Computed values

With HSE, we obtain for ScAlTeO6 [P312] a calculated least direct gap of 5.30 eV.